| crystal | symmetry | theory | remark | highest phonon wavenumber at q = 0 (without LO–TO splitting) [cm^-1] |
|---|---|---|---|---|
| Rb2InScSe4 | I-42m | PET-OMat-S (machine-learned potential) | without LO-TO splitting | 262 |